SrPbAlNbO$_{6}$ (F$\bar{4}$3m)
functional: LDA
atomic volume: 11.5 Å^3/atom

ZnSbO$_{2}$F (P2$_{1}$/m)
functional: rVV10
atomic volume: 14.2 Å^3/atom

YCu2Ag2Zn2 (Imm2)
functional: GAM
calculated electronic band gap: 0.00 eV

Mg4SnSb (P4/mmm)
functional: MACE-MPA-0 (machine-learned potential)
incompressibility: 40 GPa

VInF$_{3}$ (Pm$\bar{3}$m)
functional: rMS-RPBEl
atomic volume: 15.4 Å^3/atom

AgNO$_{3}$ (R$\bar{3}$c)
functional: r²SCAN
min. optical phonon freq. at Γ (imag. as negative): -45.54 cm⁻¹
⟨ε$_{∞}$⟩: 3.476
n$_{∞}$ (orientational average): 1.865
double refraction (n$_{e}$ − n$_{o}$): -0.383
observed: AgNO3 (Pbca): refractive index 1.744 (293 K)

TaPd$_{2}$Pt (P4/mmm), same cell size and shape as VPd$_{2}$Pt
functional: MACE-MPA-0 (machine-learned potential)
min. optical phonon freq. at Γ (imag. as negative): 104.2 cm⁻¹

Zr$_{2}$TaRu$_{6}$In$_{3}$ (Cmmm)
functional: PET-OMAD-S (machine-learned potential)
heat of formation: -0.36 eV atom⁻¹

Ga4Pb (I4/m)
functional: optB88-vdW
remark: doubtful: the pseudopotential, basis or grid may have caused an error; without LO-TO splitting
ω$_{max}$(Γ): 166 cm⁻¹

SrCaLa$_{2}$Pd$_{4}$As$_{4}$ (C2/m)
functional: AM05
remark: doubtful: it includes the strain energy of another functional's geometry
heat of formation: -1.10 eV atom⁻¹

Ga$_{2}$Te$_{2}$BrI (Cm), same cell size and shape as Al$_{2}$Te$_{2}$BrI
functional: DD-r2SCANH
calculated min. direct gap: 2.430 eV

Sr2PtH4 (I4/mmm)
functional: HSE06
calculated electronic band gap: 1.39 eV